r2SCAN run on brookite (titania), (010)-oriented surface, 4.6 Å thick layer (remark: doubtful: it includes the strain energy of another functional's geometry) finished: γ_surf = 0.9 J m-2; vs measured: TiO2 (brookite, Pbca): mean surface energy = 1 J/m² (calorimetry)
EAM (force field) run on AgAl3 (space group C2/m), (001) surface, 4.8 Å film finished: γ_surf = 1.1 J m-2
PBE run on orthorhombic FeTeSe(100) surface (space group Pmn21), 7.5 Å thick layer (remark: doubtful) finished: γ_surf = 1.0 J m-2
PBE run on trigonal Nb2CN(10-10) surface (space group P-3m1), 5.2 Å thick layer (remark: doubtful: it includes the strain energy of another functional's geometry) finished: γ_surf = 2.2 J m-2
PW91 run on FeB-type titanium monosilicide(010) surface (space group Pnma), 7.3 Å thick layer (remark: doubtful: it includes the strain energy of another functional's geometry) finished: γ_surf = 1.9 J m-2
PBE run on delta-titanium dihydride(110) surface (space group Fm-3m), 14.1 Å thick layer finished: γ_surf = 1.6 J m-2
MACE-MPA-0 (machine-learned potential) run on MgCd2Zn3O6 (space group C2), (100) surface, 15.2 Å film finished: γ_surf = 0.8 J m-2
PET-OMat-S (machine-learned potential) run on trigonal CoPdNi(11-20) surface (space group P3m1), 6.5 Å thick layer finished: γ_surf = 1.9 J m-2
r2SCAN+D3(BJ)-ATM run on tetragonal InGaAl2N4(100) surface (space group I-4), 9.1 Å thick layer finished: γ_surf = 3.0 J m-2
PBEsol run on tetragonal germanium(IV) sulfide(110) surface (space group I-42d), 5.9 Å thick layer finished: γ_surf = 0.6 J m-2
CHGNet 0.3.0 (machine-learned potential) run on rock-salt caesium chloride(001) surface, 14.2 Å thick layer finished: γ_surf = 0.1 J m-2
PET-OMat-S (machine-learned potential) run on trigonal Ta2Nb2CN3(11-20) surface (space group P3m1), 6.0 Å thick layer finished: γ_surf = 2.7 J m-2
PBEsol run on orthorhombic PdNiGeSi(100) surface (space group Pmn21), 5.1 Å thick layer finished: γ_surf = 1.6 J m-2
PBE run on orthorhombic Hf2ZrMoPb2(001) surface (space group Immm), 22.7 Å thick layer (remark: doubtful: it includes the strain energy of another functional's geometry) finished: γ_surf = 0.5 J m-2
r2SCAN run on PtCuAl4 (space group P4/mmm), (101) surface, 13.4 Å film (remark: doubtful: it includes the strain energy of another functional's geometry) finished: γ_surf = 1.3 J m-2
PBE run on vacancy-ordered double perovskite potassium bromoplatinate(111) surface, 18.3 Å thick layer finished: γ_surf = 0.1 J m-2
PBEsol run on Cu (space group Fm-3m), (001) surface, 14.3 Å film finished: γ_surf = 1.8 J m-2; vs measured: Cu (Fm-3m): mean surface energy = 1.67 J/m²
PET-OMat-S (machine-learned potential) run on orthorhombic Ni3Sn(100) surface (space group Pmmn), 4.2 Å thick layer finished: γ_surf = 1.3 J m-2
PET-OMAD-S (machine-learned potential) run on monoclinic PtPd(100) surface (space group C2/m), 18.2 Å thick layer finished: γ_surf = 1.6 J m-2
PET-OMat-S+D3(BJ) (machine-learned potential) run on rhombohedral InGa2Al2Sb5(11-20) surface (space group R3m), 4.4 Å thick layer finished: γ_surf = 0.6 J m-2
MACE-MPA-0 (machine-learned potential) run on orthorhombic PdNiGe2(010) surface (space group Pmn21), 5.6 Å thick layer finished: γ_surf = 1.1 J m-2
PET-MAD-S 1.6 (machine-learned potential) run on BAlAsSb (space group P3m1), (11-20) surface, 3.8 Å film finished: γ_surf = 0.2 J m-2
PBE run on tetragonal gallium(III) antimonide(100) surface (space group I-4m2), 16.6 Å thick layer finished: γ_surf = 0.3 J m-2
PBE run on trigonal Li2F(11-20) surface (space group P-3m1), 7.2 Å thick layer finished: γ_surf = 0.4 J m-2